Calculated properties

Formula  Functional  Closest Al-S separation between the central atom and its ligands [Å]  Longest center-to-ligand Al-S distance [Å]  IAO charge on the central Al [e]  Q<sub>Bader</sub> of the central Al [e]  Central atom–central atom distance [Å]
gaseous [Al(SMe)3]2  PBE0-D3(BJ)  2.195  2.354  0.64  2.30  3.130